First-principles data

Q: What does LDA give for an atomically thin sheet of niobium diselenide (+0.5% in-plane biaxial strain)?
A: The near-Fermi-level density of states (DOS, window half-width ≈ 0.4 eV) is 0.713 states/eV per atom.